Calculated properties

HSE06 run on Al7BN8 (Cm), interstitial Ta, an ordered alloy finished: nearest-neighbor Ta-N distance (charge state +5) = 1.85 Å, nearest-neighbor Ta-B distance (charge state 0) = 1.94 Å, nearest-neighbor Ta-B distance (charge state -1) = 1.91 Å, nearest-neighbor Ta-B distance (charge state -2) = 1.95 Å